DFT results

HISS + transition-state theory with a kT/h prefactor gives a regular Si-O bond near the interface of amorphous Al2O3 on amorphous SiO2 (0.4 Å into the amorphous Al2O3 from interface 1, total charge 0, reaction: Si-O + HF → Si-F + H-O) (remark: one path at one site in one model; an end point may not be fully relaxed; not checked against measurements) a log10 of the ZPE-corrected reverse rate constant in s⁻¹ at 125 °C of 2.2 and a log10 of the ZPE-corrected reverse rate constant in s⁻¹ at 400 °C of 6.8. r²SCAN + transition-state theory with a kT/h prefactor gives a Si dangling bond (backed by two O and one Ge) near the interface of SiO2 on Ge(001) (1.1 Å into the amorphous SiO2 from interface 2, total charge 0, reaction: Si• + NH3 → Si-NH2 + H) (remark: one path at one site in one model; the bonds that change differ from those named; the released atom ends up bonded, not free; the products have a lower arrangement; not checked against measurements) a log10 of the ZPE-corrected reverse rate constant in s⁻¹ at 125 °C of 9.6 and a log10 of the ZPE-corrected reverse rate constant in s⁻¹ at 400 °C of 11.2. r²SCAN + transition-state theory with a kT/h prefactor predicts that a silicon dangling bond back-bonded to three oxygen atoms near the interface of SiO2 with Si(110) (4.3 Å into the amorphous SiO2 from interface 2, total charge 0, reaction: Si• + NH3 → Si-NH2 + H) (remark: one path at one site in one model; the bonds that change differ from those named; not checked against measurements) has a log10 of the ZPE-corrected reverse rate constant in s⁻¹ at 125 °C of 9.4 and a log10 of the ZPE-corrected reverse rate constant in s⁻¹ at 400 °C of 11.1. r²SCAN+rVV10 + transition-state theory with a kT/h prefactor predicts that a regular Si-O bond near the interface of SiO2 on relaxed Si0.25Ge0.75(001) (0.4 Å into the Si0.25Ge0.75 from interface 1, total charge 0, reaction: Si-O + H2 → Si-H + H-O) (remark: one path at one site in one model; the products have a lower arrangement; not checked against measurements) has a log10 of the ZPE-corrected reverse rate constant in s⁻¹ at 125 °C of 3.9 and a log10 of the ZPE-corrected reverse rate constant in s⁻¹ at 400 °C of 7.8. RPBE + transition-state theory with a kT/h prefactor gives a C₃-back-bonded Si dangling bond near the polar-face interfaces of nitrided SiO2 with 4H-SiC (0.7 Å into the 4H-SiC from interface 1, the Si face, (0001), of 4H-SiC against nitrided SiO2, total charge 0, reaction: Si-H + HCl → Si-Cl + H2) (remark: one path at one site in one model; the products have a lower arrangement; not checked against measurements) a log10 of the ZPE-corrected reverse rate constant in s⁻¹ at 125 °C of 0.2 and a log10 of the ZPE-corrected reverse rate constant in s⁻¹ at 400 °C of 5.6. HISS + transition-state theory with a kT/h prefactor predicts that a Ge dangling bond (backed by three Si) near the interface of SiO2 on relaxed Si0.75Ge0.25(001) (0.5 Å into the Si0.75Ge0.25 from interface 2, total charge 0, reaction: Ge• + H2O → Ge-OH + H) (remark: one path at one site in one model; the released atom ends up bonded, not free; an end point may not be fully relaxed; not checked against measurements) has a log10 of the ZPE-corrected reverse rate constant in s⁻¹ at 125 °C of 2.9 and a log10 of the ZPE-corrected reverse rate constant in s⁻¹ at 400 °C of 7.2. HISS + transition-state theory with a kT/h prefactor gives a vacant O site near the interface of the HfO2/SiO2 stack on the (110) face of Si (2.0 Å into the amorphous SiO2 from interface 3, the second interface of SiO2 with HfO2, total charge +1, reaction: H in the O vacancy → the vacancy + H on a nearby anion) (remark: one path at one site in one model; the products have a lower arrangement; not checked against measurements) a log10 of the ZPE-corrected reverse rate constant in s⁻¹ at 125 °C of 8.2 and a log10 of the ZPE-corrected reverse rate constant in s⁻¹ at 400 °C of 10.4. LC-ωPBE + transition-state theory with a kT/h prefactor predicts that an N dangling bond (backed by two Si) near the interface of Si2N2O on Si(001) (4.7 Å into the amorphous Si2N2O from interface 2, total charge 0, reaction: N• + H2 → N-H + H) (remark: one path at one site in one model; the released atom ends up bonded, not free; r2SCAN's zero-point terms may not suit the hybrids; not checked against measurements) has a log10 of the ZPE-corrected reverse rate constant in s⁻¹ at 125 °C of -0.2 and a log10 of the ZPE-corrected reverse rate constant in s⁻¹ at 400 °C of 5.4. HSE06 + transition-state theory with a kT/h prefactor gives silicon dangling bond with two Si neighbors and one O neighbor, near the interface between Si(001) and Al2O3 (0.6 Å into the Si from interface 2, the lower (001) face of Si against Al2O3, total charge 0, reaction: Si• + HF → Si-F + H) (remark: one path at one site in one model; the released atom ends up bonded, not free; an end point may not be fully relaxed; more than one step, with one saddle converged; not checked against measurements) a log10 of the ZPE-corrected reverse rate constant in s⁻¹ at 125 °C of -8.7 and a log10 of the ZPE-corrected reverse rate constant in s⁻¹ at 400 °C of 0.4. RPBE + transition-state theory with a kT/h prefactor gives an unsaturated As bond with As, Ga and In back-bonds, one each, near the interface of Al2O3 on As-terminated In0.5Ga0.5As(001) (1.4 Å into the In0.5Ga0.5As from interface 2, the lower As-terminated (001) face of In0.5Ga0.5As against Al2O3, total charge 0, reaction: As-H + H′2 → As-H′ + HH′) (remark: one path at one site in one model; an end point may not be fully relaxed; more than one step, with one saddle converged; not checked against measurements) a log10 of the ZPE-corrected reverse rate constant in s⁻¹ at 125 °C of 6.0 and a log10 of the ZPE-corrected reverse rate constant in s⁻¹ at 400 °C of 9.1. HSE06 + transition-state theory with a kT/h prefactor predicts that a Si dangling bond (backed by two Si and one Ge) near the interface of HfO2/SiO2 on Si0.5Ge0.5(001) strained to Si (0.6 Å into the Si0.5Ge0.5 from interface 4, the lower (001) face of Si0.5Ge0.5 against SiO2, total charge +1, reaction: Si-H + H on an anion → bare Si + H2) (remark: one path at one site in one model; this method missed its lab check) has a log10 of the ZPE-corrected reverse rate constant in s⁻¹ at 125 °C of 8.5 and a log10 of the ZPE-corrected reverse rate constant in s⁻¹ at 400 °C of 10.5. r²SCAN + transition-state theory with a kT/h prefactor predicts that an ordinary germanium-germanium bond near the boundary between nitridated GeO2 and the Ge(001) surface (1.1 Å into the Ge from interface 2, total charge 0, reaction: among the atoms of Ge-Ge + NH3, a step that breaks Ge-N, Ge-Ge and N-H and forms Ge-H, Ge-H, Ge-O and Ge-N) (remark: one path at one site in one model; a more direct path may be much lower; an end point may not be fully relaxed; more than one step, with one saddle converged; not checked against measurements) has a log10 of the ZPE-corrected reverse rate constant in s⁻¹ at 125 °C of 1.7 and a log10 of the ZPE-corrected reverse rate constant in s⁻¹ at 400 °C of 6.5. HSE06 + transition-state theory with a kT/h prefactor predicts that a Ge dangling bond backed by two Si and one Ge near the interface of SiO2 on relaxed Si0.5Ge0.5(001) (1.4 Å into the Si0.5Ge0.5 from interface 1, total charge +1, reaction: Ge-H → bare Ge + H in a nearby bond) (remark: one path at one site in one model; this method missed its lab check) has a log10 of the ZPE-corrected reverse rate constant in s⁻¹ at 125 °C of 7.3 and a log10 of the ZPE-corrected reverse rate constant in s⁻¹ at 400 °C of 9.8. HSE06 + transition-state theory with a kT/h prefactor gives oxygen vacancy near the Si4O5N2/Si(001) interface (1.3 Å into the Si from interface 2, total charge +1, reaction: Si-H-Si → Si-Si + H on a nearby anion) (remark: one path at one site in one model; the products have a lower arrangement; not checked against measurements) a log10 of the ZPE-corrected reverse rate constant in s⁻¹ at 125 °C of 4.0 and a log10 of the ZPE-corrected reverse rate constant in s⁻¹ at 400 °C of 7.9. HSE06+D3(BJ) + transition-state theory with a kT/h prefactor predicts that a regular Al–O bond near the a-Al2O3/monolayer MoS2 interface (2.1 Å into the amorphous Al2O3 from interface 1, total charge 0, reaction: Al-O + H2 → Al-H + H-O) (remark: one path at one site in one model; may include a change elsewhere in the stack; the end differs between HSE06 and r2SCAN; not checked against measurements) has a log10 of the ZPE-corrected reverse rate constant in s⁻¹ at 125 °C of -4.2 and a log10 of the ZPE-corrected reverse rate constant in s⁻¹ at 400 °C of 3.0. LC-ωPBE + transition-state theory with a kT/h prefactor gives a near-interface Si dangling bond backed by three N, Si3N4 on the polar faces of Al0.25Ga0.75N (5.1 Å into the amorphous Si3N4 from interface 2, the N face, (000-1), of Al0.25Ga0.75N against Si3N4, total charge 0, reaction: Si• + NH3 → Si-NH2 + H) (remark: one path at one site in one model; the bonds that change differ from those named; an end point may not be fully relaxed; not checked against measurements) a log10 of the ZPE-corrected reverse rate constant in s⁻¹ at 125 °C of 6.8 and a log10 of the ZPE-corrected reverse rate constant in s⁻¹ at 400 °C of 9.5. r²SCAN + transition-state theory with a kT/h prefactor gives a Ga dangling bond (backed by three As) near the interface of HfO2 on GaAs(110) (1.0 Å into the GaAs from interface 2, the lower (110) face of GaAs against HfO2, total charge 0, reaction: Ga• + NH3 → Ga-NH2 + H) (remark: one path at one site in one model; the released atom ends up bonded, not free; not checked against measurements) a log10 of the ZPE-corrected reverse rate constant in s⁻¹ at 125 °C of 1.7 and a log10 of the ZPE-corrected reverse rate constant in s⁻¹ at 400 °C of 6.5.